First-principles data

When B in place of one Pt atom in the top plane of the Pt(111) surface (B relaxes off the site) is calculated with RPBE on rescaled rev-vdW-DF2 geometries (remark: the same calculation in rev-vdW-DF2 missed its lab check on pure metals), the substitution energy (B taken from gaseous BH3 minus 3/2 H2, Pt returned to solid Pt) is -0.97 eV and the segregation energy (from the like site 4.6 Å deep, negative if this site is favored) is 0.03 eV.
When a surface Ru atom (bonded to H, O and 9 Ru, and to C of the adsorbate; 1.1 Å below the adsorbate-free surface's top heavy atom) beside the adsorbed product of the step Ru(EtCp)2 → C14H17Ru* + H* (Ru(EtCp)2 dissociates at a C-H bond of an ethyl's CH3) on Ru(0001) surface with a 1/4 ML p(2×2) oxygen adlayer in hcp hollow sites (adsorbed at an areal density of 0.99/nm²) is calculated with RPBE ΔSCF on r2SCAN+rVV10 geometries (remark: its lab check passed, but had no case like this; the product may have lower forms), the core-level Ru 3d5/2 binding energy (from the Fermi level, calibrated to one measured line) is 280.14 eV and the core-level Ru 3d5/2 binding-energy shift (relative to the substrate's own line) is 0.14 eV.
We ran ωB97M-V/SMD//B3LYP-D4 with 12 explicit outer waters plus a DLPNO-CCSD(T) correction found without them on the acid dissociation [Si(H₃SiO₄)(OH)₃] ⇌ [Si(H₂SiO₄)(OH)₃]⁻ + H⁺ in water (ligand, in any protonation state: silicate) (remark: the same calculation in ωB97M-V/SMD missed its lab check; the method's mean absolute error on like measurements is 1.9 log units; a structure keeps a stray imaginary mode) and found that its pKa at 25 °C is 8.4.
We ran r2SCAN on HfO₂:Gd (Pca2₁, 6.25% cation-site substitution, 1.56% of O sites vacant for charge balance) (mechanically free, single Hf₃₀Gd₂O₆₃ SQS, monodomain, long axis as 1, polarization as 3, sign of P taken from the fluorite reference) (remark: not checked against measurements) and found that its elastic constant C44 is 90 GPa, its elastic constant C55 is 80 GPa and its elastic constant C66 is 119 GPa.
When the recoil ejection of Hf from the surface of bare monoclinic HfO2(-111) (kick along the outward normal to the Hf atom, which has 6 Hf-O bonds to the surface and lies 0.91 Å below the highest atom, 1.31 nm² cell at 0 K) is calculated with r2SCAN molecular dynamics (remark: not checked against measurements; may be off, as the trajectory didn't conserve energy well; it probably has to squeeze past another atom; from the kinematics of one elastic head-on hit from behind, so not a sputtering threshold), the minimum He ion energy to give the threshold recoil is 197 eV, the minimum Ne ion energy to give the threshold recoil is 46.2 eV, the minimum Ar ion energy to give the threshold recoil is 28.2 eV, the minimum Kr ion energy to give the threshold recoil is 19.4 eV, the minimum Xe ion energy to give the threshold recoil is 17.3 eV and the minimum electron energy to give the threshold recoil is 779 keV.
When an O atom (neighbours Ga at 1.85 Å (which has 4 O), Ga at 1.89 Å (5 O), Ga at 2.04 Å (5 O); 2.37 Å from the defect) at an O vacancy (charge +2; the missing O was bonded to 3 Ga; nearest metals Ga at 2.1 Å, Ga at 2.1 Å, Ga at 2.3 Å, Ga at 2.7 Å and Ga at 3.1 Å) in amorphous Ga2O3 (1 eV broadening, energy scale calibrated to ZnO's measured peak) is calculated with r2SCAN with half a core hole (remark: such values missed their lab check; a learned potential made the glass), the onset of the O K-edge absorption (where the cross-section reaches 0.25 Mb) is 532.80 eV, the centroid of the O K-edge absorption (over 528 to 548 eV) is 539.16 eV, the peak energy of the O K-edge absorption (1st of 2 peaks) is 534.8 eV and the peak energy of the O K-edge absorption (2nd of 2 peaks) is 540.4 eV.
We ran PBEsol on a 3-atom Ru cluster on monolayer 1T-SnS2 (unreacted with the surface) (remark: the same calculation in r2SCAN+rVV10 missed its lab check; a much lower form may have been missed; rests on an intact structure that is metastable against reacting with the surface; its magnetic state differs between methods; the flat form isn't level) and found that its energy of the heaped or upright form less the flat-lying form is 0.79 eV.
We ran PBEsol on tetragonal (P42/nmc) Hf0.5Zr0.5O2 with La on 12.5% of the cation sites and compensating vacancies on 3.12% of the O sites (clamped to the polar phase's (111) plane at +2% biaxial strain, in its own lowest orientation, one quasi-random Hf14Zr14La4O62 cell) (remark: not checked against measurements; the tetragonal cell is distorted, and is tetragonal only on average) and found that its mean optical permittivity is 5.22.
When a substitutional N impurity at the O site (N_O) in rutile SnO₂ (P4₂/mnm, no. 136) (lowest formation energy configuration for each q) is calculated with DD-r2SCAN (remark: the supercell may bias an open shell's anisotropy; not checked against measurements), the lowest principal value of the elastic dipole (positive if it expands the crystal) (charge 0) is 2.6 eV, the middle principal value of the elastic dipole (positive if it expands the crystal) (charge 0) is 4.4 eV and the highest principal value of the elastic dipole (positive if it expands the crystal) (charge 0) is 5.8 eV.
When the reaction Ge-O-H* + Hf(NMe2)4 → Ge-O-Hf(NMe2)3* + HNMe2 (next cycle's ligand exchange; following O-H* + GeCl4 → O-GeCl3* + HCl and then O-GeCl3* + H2O → O-GeCl2(OH)* + HCl and then O-GeCl2(OH)* + H2O → O-GeCl(OH)2* + HCl and then O-GeCl(OH)2* + H2O → O-Ge(OH)3* + HCl; the grafted Ge is bonded to one O of the surface) on α-cristobalite SiO₂(101) with single silanols (one OH per surface Si) at 4.9 per nm² (surface cell area 1.63 nm²) is calculated with r2SCAN+rVV10 (remark: other bonds change too), the zero-point correction to the reaction energy (from the separated reactants to the separated products) is 0.02 eV.
When the second intermediate in the aqueous cleavage of the Si-O bond of Si(OH)3-OZr(OH)3 (a cluster model of a silicate of Zr) by water (helped by H3PO4) (3 further explicit waters, etchant at 1 mol/L, associative path; at this point: adduct) is calculated with ωB97M-V/SMD//B3LYP-D4, the Si-O Wiberg bond order (bond to the leaving group) is 0.60, the intrinsic atomic orbital charge on the central Si is 1.87 e and the intrinsic atomic orbital charge on the leaving O is -0.85 e.
When Zn(N(CH3)2) adsorbed on Mo(110) is calculated with optB88-vdW//rev-vdW-DF2 (remark: the same calculation in rev-vdW-DF2 missed its lab check), the formation energy (against Zn(s), CH4(g), NH3(g) and H2(g)) is 0.60 eV.
When gaseous InH3(SMe2) (name: (dimethyl sulfide)trihydridoindium) is calculated with B2GP-PLYP-D3(BJ)//ωB97X-D3(BJ) (remark: not checked against measurements), the vertical ionization energy is 9.49 eV, the adiabatic electron affinity (the anion is in loosely held pieces) is 0.29 eV and the anion vertical detachment energy (the anion is in loosely held pieces) is 3.75 eV.
When the reaction cyclo[C(CHCH3)CHCHCHCH]* → cyclo[C(CHCH2)CHCHCHCH]* + H* on Rh(111) is calculated with rev-vdW-DF2 (remark: not checked against measurements), the reaction energy (each species adsorbed separately) is -0.15 eV.
We ran ωB97M-V/SMD//B3LYP-D4 with no outer waters on the electrode reaction [V(OH)₂(H₂O)₄]⁺ + H⁺ + e⁻ ⇄ [V(OH)(H₂O)₅]⁺ in aqueous media (remark: this method missed its lab check; the method's mean absolute error on like measurements is 0.49 V) and found that its standard reduction potential vs SHE is -0.30 V.
When the Co–Cs pair (neutral atoms, isolated) (pair energy minus the sum of the isolated-atom energies, lowest state found) is calculated with scalar-relativistic LDA (remark: not checked against measurements), the interaction energy (0.3 Å apart) is 9024.3 eV, the interaction energy (0.35 Å apart) is 6062.6 eV, the interaction energy (0.4 Å apart) is 4250.3 eV, the interaction energy (0.45 Å apart) is 3020.8 eV, the interaction energy (0.5 Å apart) is 2151.7 eV and the interaction energy (0.6 Å apart) is 1162.5 eV.
When a substrate-free film with 6 layers of cations cut parallel to (100) from a theta-phase Al₂O₃ crystal (C2/m) (hkl relative to a 11.8 Å × 2.9 Å × 5.6 Å cell, unpassivated) is calculated with r2SCAN+rVV10 (remark: not checked against measurements), the effective coordination number in cation layer 1 (counted from the surface, mean of both faces) is 4.5, the effective coordination number in cation layer 2 (counted from the surface, mean of both faces) is 4.9 and the effective coordination number in cation layer 3 (counted from the surface, mean of both faces) is 4.9.
We ran PBEsol on B2 RuAl (Pm-3m) (remark: not checked against measurements) and found that its Fermi surface area summed over both spins is 55.2 Å⁻², its mean Fermi velocity is 7.02 ×10⁵ m/s and its density of states at the Fermi level is 0.793 states/(eV atom).
When Ga–P bond oxidation in Ga(OH)₂(H₂O)-PH₂ (GaP model cluster) by aqueous HO₂⁻ (3 extra explicit H2O, [etchant] = 1 M, multistep oxidation, not the lowest path found) is calculated with r2SCAN-D4/SMD//B3LYP-D4 (remark: this method missed its lab check; the metal has fewer neighbors than in many solids, so may react far more easily than its film; the metal may hold too few waters; ωB97M-V's barriers on metals are below measured ones), the Gibbs energy barrier at 25 °C (largest rise from the reactants or any minimum reached first) is 59.2 kJ/mol.
We ran r2SCAN+rVV10 on one Ar atom in amorphous organosilicate dielectric (SiCOH) containing one -CH3 group per silicon atom (simulated as Si₂₂C₂₂O₃₃H₆₆) (at rest in the lowest-energy site of one cell, centered 2.39 Å from the nearest atom of the pristine glass, shortest contact Ar–H 2.73 Å) (remark: the glass is a bond-switching model) and found that its harmonic wavenumber of the guest with the glass held still (highest mode) is 80 cm-1, its harmonic wavenumber of the guest with the glass held still (2nd highest mode) is 70 cm-1 and its harmonic wavenumber of the guest with the glass held still (3rd highest mode) is 60 cm-1.
We ran rev-vdW-DF2//r2SCAN+rVV10 on InEt3 adsorbed on bare wurtzite ZnO(10-10) (coverage 0.75 per nm², reacted: split into InC4H10 (on O) and C2H5 (on Zn), 1 In-C bond opened) (remark: not checked against measurements; other products may be lower) and found that its reactive adsorption energy from the gas (negative if exothermic) is -2.02 eV.
When the gas-phase ion-pair formation e⁻ + C2HF3 → CHF=CF⁺ + F⁻ + e⁻ (parent molecule: trifluoroethylene) is calculated with PBE0-D3(BJ)//ωB97X-D3(BJ) (remark: not checked against measurements; a ground state's spin is unsure), the thermochemical threshold energy at 0 K is 11.99 eV.
We ran r2SCAN on ZrO₂:Zn (Pca2₁, 3.12% cation-site substitution, 1.56% of O sites vacant for charge balance) ((111) thin film under -2% epitaxial strain, equal biaxial, one Zr₃₁ZnO₆₃ SQS supercell, single-domain, Cartesian 1 along the longest lattice vector of the polar cell, 3 along +P with fluorite as the zero of polarization) (remark: not checked against measurements) and found that its elastic constant C44 is 81 GPa, its elastic constant C55 is 82 GPa and its elastic constant C66 is 117 GPa.
We ran r2SCAN+rVV10 on Mg-substituted m-phase HfO₂ (P21/c) with a Mg cation fraction of 3.12% and a compensating O-vacancy fraction of 1.56% (coherent with the (111) plane of the polar phase at -2% biaxial strain, in its own most stable orientation, one SQS supercell (Hf₃₁MgO₆₃)) (remark: not checked against measurements; the monoclinic phase is strongly distorted) and found that its shortest edge of the pseudocubic cell is 5.016 Å, its middle edge of the pseudocubic cell is 5.138 Å and its longest edge of the pseudocubic cell is 5.331 Å.